When Ag3Pt (No. 221) is calculated with DFT-r2SCAN, the crystallographic density Dx is 12.95 g/cm³, the energy above the lowest-energy combination of other phases is 27 meV/atom, the atomization energy per atom is 3.59 eV/atom and the total density of states (TDOS) at EF is 0.30 per eV per atom. We ran DFT-r2SCAN on SrGe2 (No. 62) and found that its crystallographic density Dx is 4.77 g/cm³, its energy above the lowest-energy combination of other phases is 17 meV/atom and its atomization energy per atom is 3.74 eV/atom.